DFT results

Q: What does HSE06 give for the (010) surface of Pt3Cu2In in Cmmm (6.0 Å film)?
A: The workfunction is 4.9 eV.

Task: estimate the rev-vdW-DF2 result for Cu₂CrSe₄ in P4̄2m (remark: without LO-TO splitting).
Answer: top zone-centre optical mode 361 cm⁻¹

Q: What does MACE-MPA-0 (machine-learned potential) give for In₅ScN₆ in Pmm2?
A: The volume per atom is 16 Å^3/atom.

Task: estimate the HISS result for Cs₂PbTe₂ in C2/c.
Answer: theoretical largest Eg near the Fermi energy 2.265 eV and theoretical ε(lowest unoccupied) − ε(highest occupied) 2.265 eV